DFT results

monoclinic HfO$_2$, complex of a substitutional nitrogen impurity at the oxygen site and interstitial fluorine, charge -1, spin 1/2, on the O site with 3 Hf at a mean 2.08 Å, about C1 symmetry, nucleus: Hf with 6 O at 2.07 to 2.31 Å, 1 N at 2.10 Å and 1 F at 2.25 Å, 2.1 Å from the atom with the most spin | r²SCAN on HSE06 geometries (remark: this charge is never the stable one) | net unpaired spin inside the atomic Voronoi polyhedron: 0.005 electrons